- PtAl2 (platinum dialuminide) (#225), C interstitial migration, lowest-energy state has C occupying a Pt site with that Pt displaced, partial pressures of CH4 and H2 both 1 bar, assuming dilute solution and no compound: RPBE + harmonic transition-state theory on rescaled r2SCAN geometries and vibrations (remark: not checked against measurements; the lowest interstitial has a host atom off its site, which may take a high barrier to reach; in the undisturbed crystal it would dissolve less, bind to vacancies more strongly and perhaps move faster) log10 permeability in atoms/(m·s) at 100 °C -33.5, log10 permeability in atoms/(m·s) at 400 °C -6.0, log10 permeability in atoms/(m·s) at 800 °C 7.0